Simulation summary

When Ag1 Ca1 O2 (#123) is calculated with RPA@r²SCAN, the E_f is -1.63 eV atom⁻¹.